Calculated properties

Q: What does HSE06-D3(BJ)//r2SCAN+rVV10 with a CCSD(T) cluster correction give for the reaction O-H* + SiF4 → O-SiF3* + HF (first ligand exchange) on α-cristobalite SiO₂(101) slab with 4.9 single Si–OH groups per square nanometer of surface (simulation cell of area 1.63 nm²) (remark: r2SCAN+rVV10 missed its lab check on barriers)?
A: The barrier height ΔE‡ referenced to the adsorbed reactant state is 1.00 eV, the transition-state energy relative to the separated reactants is 0.70 eV, the transition-state energy relative to the adsorbed products is 0.99 eV and the overall energy barrier including desorption (largest rise from any state to a subsequent one) is 1.00 eV.